Simulation summary

RPBE gives an isolated F adatom on Cu(110) (remark: the same calculation in r2SCAN+rVV10 missed its lab check on barriers) a hopping diffusion barrier in the easiest direction of 0.378 eV.